Computed values

| crystal | space group | system | theory | remark | result | expt. |
|---|---|---|---|---|---|---|
| CdZn3S3Te | Cm | +3% uniaxial strain parallel to [100] | HSE | - | lowest optical phonon at the zone centre (negative if imaginary) 38.33 cm⁻¹ | - |
| L12 FePt3 | Pm-3m | -1.6% (001) biaxial strain | r²SCAN | not the ground state | lowest optical phonon at the zone centre (negative if imaginary) 99.56 cm⁻¹ | - |
| Ta2WRh | Fm-3m | - | GGA-PBEsol | - | lowest optical phonon at the zone centre (negative if imaginary) 148.0 cm⁻¹ | - |
| SrAl2S4 | I422 | - | GGA-PBEsol | - | lowest optical phonon at the zone centre (negative if imaginary) 60.91 cm⁻¹; mean electronic relative permittivity 4.851; mean linear thermal expansion coefficient at 300 K 14.41 10⁻⁶/K; thermal expansion coefficient across the c axis at 300 K 18.23 10⁻⁶/K; thermal expansion coefficient along the c axis at 300 K 6.753 10⁻⁶/K; mean Grüneisen parameter at 300 K 1.046 | - |
| Sb4AlP4As | I-4m2 | lattice fixed to that of In4AlP4As | PET-OMAD-S (machine-learned potential) | - | lowest optical phonon at the zone centre (negative if imaginary) -95.34 cm⁻¹ | - |
| Ni5Al3 | Cmmm | +1% (100) biaxial strain | r²SCAN | - | lowest optical phonon at the zone centre (negative if imaginary) 118.8 cm⁻¹ | - |
| 2H-copper aluminum dioxide | - | -2% (11-20) biaxial strain | GGA-PBEsol | - | lowest optical phonon at the zone centre (negative if imaginary) 57.54 cm⁻¹; mean lattice thermal conductivity at 300 K 62.90 W/(m K); lattice thermal conductivity across the c axis at 300 K 59.32 W/(m K); lattice thermal conductivity along the c axis at 300 K 70.06 W/(m K); mean lattice thermal conductivity at 300 K with a single isotope of each element 63.83 W/(m K) | unstrained CuAlO2 (delafossite, R-3m): thermal conductivity = 3.5 W/(m K) (298 K), thermal conductivity = 3.5 W/(m K) (298 K, bulk material) |
| Ti2Pt2Ni2InAl | P-4m2 | at 3 GPa | r²SCAN | - | lowest optical phonon at the zone centre (negative if imaginary) 69.35 cm⁻¹ | - |
| Hf2PdCu2 | I4/mmm | - | SevenNet-l3i5 (machine-learned potential) | - | lowest optical phonon at the zone centre (negative if imaginary) 66.26 cm⁻¹ | - |
| Sb4O2S2TeSe | Cm | - | HSE06+D3(BJ) | - | lowest optical phonon at the zone centre (negative if imaginary) 24.58 cm⁻¹ | - |
| Ti2Nb2SeS | Imma | +1.12% shear strain between [010] and [001] | rVV10 | - | lowest optical phonon at the zone centre (negative if imaginary) 67.07 cm⁻¹ | - |
| Na3ScP2O8 | C2/m | - | r²SCAN | - | lowest optical phonon at the zone centre (negative if imaginary) 63.30 cm⁻¹; mean electronic relative permittivity 2.709; long-wavelength refractive index (mean over directions) 1.646 | - |
| purple plague (gold dialuminide) | Fm-3m | - | vdW-DF | - | lowest optical phonon at the zone centre (negative if imaginary) 214.4 cm⁻¹ | - |
| NaAlSe2 | C2 | -2.4% uniaxial strain parallel to [010] | r²SCAN | - | lowest optical phonon at the zone centre (negative if imaginary) 53.79 cm⁻¹; mean electronic relative permittivity 2.861; long-wavelength refractive index (mean over directions) 1.691 | - |
| CsTl2I3 | P-3m1 | - | LDA | - | lowest optical phonon at the zone centre (negative if imaginary) 37.81 cm⁻¹ | - |
| Sc3MgGa2 | P4/mmm | - | PET-OMAD-S (machine-learned potential) | - | lowest optical phonon at the zone centre (negative if imaginary) 102.5 cm⁻¹ | - |